Calculated properties

A neutral B interstitial in Sc6ZnIn in P4/mmm (32-atom cell, from the pure elements) was studied in MACE-MPA-0 (machine-learned potential) (remark: doubtful: the cell, or its vacuum, may be too small for this result), where its defect formation enthalpy ΔHf equals 0.0 eV.
An In dopant on an Y site (In_Y) in B1 YN (on 1 of 16 sublattice sites) was studied in DFT-r2SCAN, where its theoretical widest gap in the density of states around EF equals 0.832 eV and its theoretical HOMO-LUMO energy gap ΔEHL equals 0.832 eV. In the lab, undoped YN (Fm-3m) shows a band gap of 1.5 eV.
Within PBEsol+SOC, a (100)-oriented surface of VPd2 in Immm, orthorhombic (4.0 Å thick film) is found to have an electron work function of 4.7 eV.
CaCoSi in P4/nmm, tetragonal was studied in DFT-PBEsol, where its formation energy from the elements equals -0.6 eV/atom.
Within r²SCAN+SOC, a neutral vacancy on the Cu sublattice (V_Cu) (site 1 of 5) in LaCu10In in Pmmm, orthorhombic (24-atom cell, μi = μi(pure element)) is found to have a defect formation enthalpy ΔHf of 0.7 eV.
A neutral Pt self-interstitial (Pt_i) in PtAu2 in I4/mmm, tetragonal (supercell of 27 atoms) was studied in r²SCAN+SOC (remark: doubtful), where its density of states within about 0.4 eV of the Fermi energy equals 0.503 states/eV per atom.
Within DFT-r2SCAN, neutral antisite Ag on the Pt sublattice (Ag_Pt) in PtAgF6 in R-3, rhombohedral (supercell of 32 atoms) is found to have an average displacement of first-nearest-neighbor atoms away from the defect site of 0.143 Å and a maximum host-atom displacement Δr_max of 0.339 Å.
A (100)-oriented surface of Ti5ZnGa2 in I4/mmm, tetragonal (4.0 Å thick film) was studied in MACE-MPA-0 (machine-learned potential), where its surface formation energy equals 1.5 J/m2.
A (11-20)-oriented surface of KGdS2 in R-3m, rhombohedral (4.0 Å thick film) was studied in DFT-PBEsol, where its average distance from each atom to its closest neighbor equals 2.720 Å, its film thickness (nucleus to nucleus) equals 2.268 Å and its shortest interatomic contact equals 2.579 Å.
HfTiPt2Se6Te2 in P1, triclinic was studied in MGGAC (remark: doubtful: the average over energy may be far from the value at the Fermi level itself, and can even change the other way), where its density of states within about 0.4 eV of the Fermi energy equals 0.165 states/eV per atom.
Within DFT-PBEsol, a neutral vacancy on the Bi sublattice (V_Bi) (site 1 of 2) in BaBiO3 in R3, rhombohedral (supercell of 30 atoms) (remark: doubtful) is found to have a total spin magnetic moment of the cell of 0.126 μB and a maximum local spin moment of 0.459 μB.
Within DFT-r2SCAN, Sc3Ni8In in P3m1, trigonal is found to have a lattice constant a of 4.844 Å and a lattice parameter c of 7.909 Å.
Within DFT-HSE06, a Gd dopant on a Ba site (Gd_Ba) in tetragonal BaWO4 (Gd doping level: 25%) (remark: doubtful: the cell isn't fully relaxed) is found to have a theoretical widest gap in the density of states around EF of 3.689 eV, a theoretical HOMO-LUMO energy gap ΔEHL of 1.365 eV, a total spin magnetic moment of the cell of 6 μB and a maximum local spin moment of 6.949 μB.
A Ni dopant on a Mn site (Ni_Mn) in MnFe4B2P in Fmmm, orthorhombic (on 1 of 4 sublattice sites) was studied in DFT-r2SCAN (remark: doubtful), where its substitution energy E_sub equals 0.3 eV.
An ultrathin sheet of W2SeTe3 in Pm, monoclinic (1-layer) was studied in rVV10, where its cleavage energy equals 0.4 J/m2.
Ga2S2Se in I4_1md, tetragonal was studied in DFT-PBEsol, where its theoretical energy gap equals 2.3 eV.